LaCoAuGa2 (space group #129) | PBEsol | V/N 18 Å^3/atom